First-principles data

trigonal Sn₂CuNi (space group P-3m1)
functional: DFT-r2SCAN
crystal density: 8.43 g/cm³
formation energy with respect to competing phases: -4 meV per atom
E_coh per atom: 3.88 eV/atom
D(EF): 0.37 per eV per atom

ZrTa2Tc2Os (space group P-3m1)
functional: DFT-r2SCAN
crystal density: 14.14 g/cm³
formation energy with respect to competing phases: 31 meV per atom
E_coh per atom: 7.60 eV/atom
D(EF): 0.21 per eV per atom

tetragonal CuAg₄I₄Br (space group I4)
functional: r2SCAN+rVV10
crystal density: 6.85 g/cm³
formation energy with respect to competing phases: 56 meV per atom
E_coh per atom: 2.64 eV/atom

hexagonal Be₂Ta (space group P6/mmm)
functional: DFT-r2SCAN
crystal density: 9.70 g/cm³
E_coh per atom: 5.41 eV/atom
D(EF): 0.303 per eV per atom
lab value: Be2Ta (Fd-3m): density 9.577 g/cm³ (X-ray density)

tetragonal CeBaCs₂O₄ (space group I-4)
functional: DFT-r2SCAN
crystal density: 4.78 g/cm³
E_coh per atom: 4.85 eV/atom

cubic GaIn₂ScBr₆ (space group Fm-3m)
functional: DFT-r2SCAN
crystal density: 4.01 g/cm³
formation energy with respect to competing phases: 112 meV per atom
E_coh per atom: 3.09 eV/atom

orthorhombic IrRh₂PrB₂ (space group Cccm)
functional: r2SCAN+rVV10
crystal density: 11.47 g/cm³
formation energy with respect to competing phases: 30 meV per atom
D(EF): 0.48 per eV per atom

tetragonal Nb₂Hf (space group I4/mmm)
functional: DFT-r2SCAN
crystal density: 10.38 g/cm³
E_coh per atom: 6.37 eV/atom
D(EF): 1.331 per eV per atom

ZrTiTe2 (space group P-3m1)
functional: r2SCAN+rVV10
crystal density: 7.04 g/cm³
formation energy with respect to competing phases: 80 meV per atom
E_coh per atom: 4.85 eV/atom
D(EF): 0.42 per eV per atom

tetragonal BaNi2As2 (space group I4/mmm)
functional: r2SCAN+rVV10
crystal density: 6.80 g/cm³
formation energy with respect to competing phases: -7 meV per atom
E_coh per atom: 4.39 eV/atom
D(EF): 0.69 per eV per atom

triclinic KI₅O₁₃ (space group P1)
functional: r2SCAN+rVV10
crystal density: 4.85 g/cm³
E_coh per atom: 2.85 eV/atom

cubic Au₄YLi (space group F-43m)
functional: DFT-r2SCAN
crystal density: 12.46 g/cm³
formation energy with respect to competing phases: 147 meV per atom
E_coh per atom: 3.77 eV/atom
D(EF): 0.50 per eV per atom

tetragonal WNb₄Te₄ (space group I4/m)
functional: DFT-r2SCAN
crystal density: 8.25 g/cm³
E_coh per atom: 5.15 eV/atom

KAcPo2 (space group I41/amd)
functional: r2SCAN+rVV10
crystal density: 6.75 g/cm³
formation energy with respect to competing phases: 38 meV per atom
E_coh per atom: 3.87 eV/atom

orthorhombic YTeSeS (space group Cmcm)
functional: r2SCAN+rVV10
crystal density: 5.61 g/cm³
E_coh per atom: 4.58 eV/atom
D(EF): 0.153 per eV per atom

rhombohedral Pb₂Li₅ (space group R-3m)
functional: DFT-r2SCAN
crystal density: 5.57 g/cm³
formation energy with respect to competing phases: 4 meV per atom
E_coh per atom: 2.32 eV/atom
D(EF): 0.18 per eV per atom

hexagonal InAg₃ (space group P6₃/mmc)
functional: DFT-r2SCAN
crystal density: 9.92 g/cm³
formation energy with respect to competing phases: -2 meV per atom
E_coh per atom: 2.81 eV/atom
D(EF): 0.31 per eV per atom

monoclinic SnTiO₄ (space group C2/m)
functional: r2SCAN+rVV10
crystal density: 5.12 g/cm³
formation energy with respect to competing phases: 78 meV per atom
E_coh per atom: 5.89 eV/atom

triclinic zinc hydroxyphosphate (space group P-1)
functional: DFT-r2SCAN
crystal density: 4.15 g/cm³
formation energy with respect to competing phases: -17 meV per atom
E_coh per atom: 4.46 eV/atom
lab value: density 4.12 g/cm³ (tarbuttite, single crystal, yellowish natural crystals)

triclinic Cs₂Na₃C₂N₇ (space group P1)
functional: DFT-r2SCAN
crystal density: 3.03 g/cm³
formation energy with respect to competing phases: 45 meV per atom
E_coh per atom: 4.23 eV/atom

Li2SbAs (space group P212121), no spin
functional: DFT-r2SCAN
crystal density: 4.22 g/cm³
E_coh per atom: 2.65 eV/atom
D(EF): 0.026 per eV per atom

tetragonal Cu₂Ca₃O₄Br₂ (space group I4/mmm)
functional: optB86b-vdW
crystal density: 4.50 g/cm³
formation energy with respect to competing phases: -2 meV per atom
D(EF): 0.14 per eV per atom

orthorhombic Hf₂ON₂ (space group Immm)
functional: DFT-r2SCAN
crystal density: 9.82 g/cm³
formation energy with respect to competing phases: 127 meV per atom
E_coh per atom: 7.37 eV/atom

monoclinic ZnGeSbP (space group Cc)
functional: r2SCAN+rVV10
crystal density: 5.13 g/cm³
E_coh per atom: 3.15 eV/atom

NaMgCoH6 (space group F-43m)
functional: DFT-PBEsol
crystal density: 2.66 g/cm³

monoclinic KSbP₂S₆ (space group P2₁)
functional: r2SCAN+rVV10
crystal density: 2.83 g/cm³
formation energy with respect to competing phases: -28 meV per atom
E_coh per atom: 3.51 eV/atom

titanium nitride
functional: DFT-r2SCAN
crystal density: 5.42 g/cm³
E_coh per atom: 6.68 eV/atom
D(EF): 0.41 per eV per atom
lab value: density 5.4 g/cm³ (face-centred cubic, 298 K), cohesive energy 6.7 eV per atom (rock-salt)

cryolite-type sodium hexafluoroscandate
functional: DFT-r2SCAN
crystal density: 2.94 g/cm³
formation energy with respect to competing phases: -19 meV per atom
E_coh per atom: 4.77 eV/atom
lab value: density 2.87 g/cm³ (β, X-ray density, X-ray diffraction)

orthorhombic ordered K₀.₅Li₀.₅Br (space group Cmc2₁)
functional: DFT-r2SCAN
crystal density: 2.91 g/cm³
formation energy with respect to competing phases: 5 meV per atom
E_coh per atom: 3.13 eV/atom

monoclinic NbS₂Cl₂ (space group C2/m)
functional: r2SCAN+rVV10
crystal density: 3.50 g/cm³
formation energy with respect to competing phases: -52 meV per atom
E_coh per atom: 4.39 eV/atom
lab value: density 3.45 g/cm³ (monoclinic, X-ray density)

CsNaAu (space group Cmcm)
functional: DFT-r2SCAN
crystal density: 4.10 g/cm³
formation energy with respect to competing phases: 126 meV per atom
E_coh per atom: 1.87 eV/atom
D(EF): 0.52 per eV per atom

trigonal Bi₂PtPd (space group P-3m1)
functional: DFT-r2SCAN
crystal density: 13.08 g/cm³
formation energy with respect to competing phases: -6 meV per atom
E_coh per atom: 3.88 eV/atom
D(EF): 0.50 per eV per atom